Simulation summary

Crystal; Symmetry; System; Theory; Remark; Result
ordered Ga0.2Al0.8P0.4As0.6; I-4m2; -; DFT (LDA); doubtful: it includes the strain energy of another functional's geometry; heat of formation -0.47 eV per atom
Sr4Rh2Au2CN; I4/mmm; -; DFT (LDA); doubtful: it includes the strain energy of another functional's geometry; ΔH_mix relative to Sr2RhAuN (P4/mmm) and Sr2RhAuC (P4/mmm) -28.70 meV atom⁻¹
YZrN2; P4/mmm; -; DFT-r2SCAN; -; D(E) averaged from about 0.4 eV below to about 0.4 eV above EF 0.232 states/eV per atom
Sr3Au2In7; C2/m; -; WC; -; D(E) averaged from about 0.4 eV below to about 0.4 eV above EF 0.413 states/eV per atom
Pt8Ni; I4/mmm; -; DFT-PBEsol; doubtful; total magnetic moment per atom 0.22 μ_B/atom
ScInSe2; R3m; (11-20) surface, 9.6 Å film; MVS; -; electron affinity (EA) 3.87 eV
La4CoSb2; Cmmm; -; DFT-HSE06; -; average volume per atom 29.6 Å^3/atom
Y2I3; C2/m; La_Y (9-fold site), 1 in 12; r²SCAN+D3(BJ)-ATM; -; substitutional energy -0.05 eV
Y2Ir3Zn; R-3m; neutral Ir vacancy, 24-atom cell, from the pure elements; DFT-HSE06; doubtful: it includes the strain energy of another functional's geometry; defect formation enthalpy ΔHf 2.26 eV
TiTaNb2Co8; P-4m2; Pb_Nb, 1 in 4; DFT-PBEsol; -; "length of lattice vector a 4.707 Å; lattice constant c 6.662 Å; mean dopant–neighbour distance over the 16 closest atoms 2.848 Å; volumetric strain based on volume per atom 1.598 %"
La2AuZnSi2; P-6m2; (11-20) surface, 8.5 Å film; r²SCAN+SOC; -; D(E) averaged from about 0.2 eV below to about 0.2 eV above EF 0.657 states/eV per atom
HfTa3WC5; I4mm; (110)-oriented surface, 8.9 Å film; PET-OMat-S (machine-learned potential); -; specific surface energy 1.04 J m-2